Computed values

Within r2SCAN meta-GGA, a S_O center in cubic PtScRa₂O₆ (Fm-3m, cubic) (1 in 24) is found to have a ΔE_sub of 3.19 eV.
A B_Si center (site 3 of 4) in tetragonal SnSi₇Ge₈ (P-4m2, tetragonal) (1 in 14) was studied in GGA-PBEsol, where its ΔE_sub equals 0.80 eV.